Calculated properties

PBEsol run on (11-20)-oriented SrMgZn2 surface in R-3m, 4.6 Å thick film finished: average nearest-neighbor distance = 2.760 angstrom, separation of the film's two opposite outermost atomic planes = 2.826 angstrom, min. internuclear distance = 2.576 angstrom
HSE06 run on (010)-oriented YAlN2 surface in Pna21, 7.0 Å thick film finished: average nearest-neighbor distance = 1.922 angstrom, separation of the film's two opposite outermost atomic planes = 5.532 angstrom, min. internuclear distance = 1.795 angstrom
PBEsol run on (10-11)-oriented hexagonal FeGe surface in P6/mmm, 4.8 Å thick film finished: average nearest-neighbor distance = 2.388 angstrom, separation of the film's two opposite outermost atomic planes = 4.682 angstrom, min. internuclear distance = 2.353 angstrom
r²SCAN run on (001)-oriented Au3In2Bi2 surface in C2/m, 5.7 Å thick film finished: average nearest-neighbor distance = 2.815 angstrom, separation of the film's two opposite outermost atomic planes = 4.003 angstrom, min. internuclear distance = 2.794 angstrom
r²SCAN run on (001)-oriented SrYO surface in C2/m, 7.8 Å thick film finished: average nearest-neighbor distance = 2.783 angstrom, separation of the film's two opposite outermost atomic planes = 5.750 angstrom, min. internuclear distance = 2.155 angstrom
PBEsol run on (100)-oriented EuZn2Sn2 surface in P4/nmm, 9.1 Å thick film finished: average nearest-neighbor distance = 2.796 angstrom, separation of the film's two opposite outermost atomic planes = 7.309 angstrom, min. internuclear distance = 2.601 angstrom
HSE06 run on (100)-oriented ordered GeS0.5Te0.5 surface in P21/m, 17.3 Å thick film finished: average nearest-neighbor distance = 2.549 angstrom, separation of the film's two opposite outermost atomic planes = 15.23 angstrom, min. internuclear distance = 2.348 angstrom
r²SCAN run on (100)-oriented CrRu2 surface in C2/m, 18.5 Å thick film finished: average nearest-neighbor distance = 2.514 angstrom, separation of the film's two opposite outermost atomic planes = 17.01 angstrom, min. internuclear distance = 2.427 angstrom
r²SCAN run on (0001)-oriented Pt2Te surface in P63/mmc, 8.7 Å thick film finished: average nearest-neighbor distance = 2.626 angstrom, separation of the film's two opposite outermost atomic planes = 7.189 angstrom, min. internuclear distance = 2.603 angstrom
r²SCAN run on (11-20)-oriented Hf2ZrC2N surface in P3m1, 4.9 Å thick film finished: average nearest-neighbor distance = 2.220 angstrom, separation of the film's two opposite outermost atomic planes = 3.229 angstrom, min. internuclear distance = 2.149 angstrom
PBEsol run on (110)-oriented MnCo2Ga3 surface in P4/mmm, 7.8 Å thick film finished: average nearest-neighbor distance = 2.440 angstrom, separation of the film's two opposite outermost atomic planes = 6.339 angstrom, min. internuclear distance = 2.383 angstrom
r²SCAN run on (10-10)-oriented La3RhAl3Ge2 surface in P-62m, 18.7 Å thick film finished: average nearest-neighbor distance = 2.810 angstrom, separation of the film's two opposite outermost atomic planes = 17.68 angstrom, min. internuclear distance = 2.668 angstrom
PBEsol run on (110)-oriented Ta5Fe surface in P4/mmm, 9.0 Å thick film finished: average nearest-neighbor distance = 2.625 angstrom, separation of the film's two opposite outermost atomic planes = 6.765 angstrom, min. internuclear distance = 2.431 angstrom
r²SCAN run on (010)-oriented CuFe2S3 surface in Pnma, 4.8 Å thick film finished: average nearest-neighbor distance = 2.137 angstrom, separation of the film's two opposite outermost atomic planes = 3.987 angstrom, min. internuclear distance = 2.093 angstrom
HSE06 run on (100)-oriented ordered In0.5Al0.5Sb surface in P-4m2, 20.2 Å thick film finished: average nearest-neighbor distance = 2.727 angstrom, separation of the film's two opposite outermost atomic planes = 18.78 angstrom, min. internuclear distance = 2.632 angstrom
r²SCAN run on (001)-oriented WRh4Pt4 surface in I4/mmm, 3.9 Å thick film finished: average nearest-neighbor distance = 2.553 angstrom, separation of the film's two opposite outermost atomic planes = 2.353 angstrom, min. internuclear distance = 2.523 angstrom